Calculated properties

r2SCAN+rVV10 run on freestanding (-111)-oriented monoclinic Hf0.5Zr0.5O2 (P21/c) thin film with a thickness of 6 cation layers, Hf and Zr in alternate planes, with 2 H2O taken up on each face, doped with 1 Si for Hf per 44 Å² cell, dopants in the middle layers (remark: not checked against measurements) finished: effective coordination number averaged over Si sites = 4.0, average Si bond length = 1.670 angstrom, average Bader effective charge of Si = 3.19 e, average bond vector change in regions remote from the dopants = 0.05 angstrom